r2SCAN+rVV10 run on bare W(110) slab, inhibitor layer of trimethoxy(phenyl)silane (bound by SiPh(OMe)3 → SiC9H13O3* + ½ H2), supercell area 1.48 nm², surface density 0.7 molecules per nm² finished: mean interatomic distance of the Si-W bonds to the surface = 3.07 Å, mean interatomic distance of the C-W bonds to the surface = 2.40 Å, mean interatomic distance of the O-W bonds to the surface = 2.24 Å, Bader charge of the largest adsorbed moiety of a molecule, averaged over the molecules = -1.61 e, difference in cell dipole moment, inhibited minus uninhibited surface (positive if its positive end points outward) = 1.14 e Å